Computed values

According to PET-MAD-S 1.6 (machine-learned potential), Na3PSe4 [Pmn21] (remark: without LO-TO splitting) has a highest-frequency Γ mode without LO–TO splitting of 433 cm-1. At the PET-OMat-S (machine-learned potential) level, B$_2$PSb [No. 160] (+4.5% (0001) biaxial strain) shows an E$_{strain}$ of 50.93 meV/atom and a mean in-plane normal stress in the tension-positive convention of 11.22 GPa. According to GGA-PBEsol, ordered Mg$_{0.25}$Cd$_{0.25}$Zn$_{0.5}$Te$_{0.5}$S$_{0.5}$ [No. 8] has an atomic volume of 25.6 Å3/atom. At the HSE06 hybrid DFT level, ordered Ba$_{0.5}$Sr$_{0.5}$MoO$_4$ [No. 6] shows a cell length a of 4.590 Å, a unit-cell parameter b of 5.856 Å, a c of 7.500 Å, a density ρ of 4.501 g/cm^3, a ⟨d$_{NN}$⟩ of 1.879 Å and a β angle of the conventional unit cell of 94.42 degrees. At the PET-OMAD-S (machine-learned potential) level, HgMg$_2$P$_2$ [No. 156] (remark: without LO-TO splitting) shows a highest-frequency Γ mode without LO–TO splitting of 302 cm-1. According to HSE06 hybrid DFT, Ba2N2Br [C2/c] has an atomic volume of 25.1 Å3/atom. At the DFT-LDA level, Na2TlGaSe6 [Cm] shows a heat of formation of -0.40 eV atom⁻¹. At the GGA-PBEsol level, Cd$_2$Mg$_2$O$_5$SZn$_2$ [No. 5] (remark: without LO-TO splitting) shows a highest-frequency Γ mode without LO–TO splitting of 512 cm-1.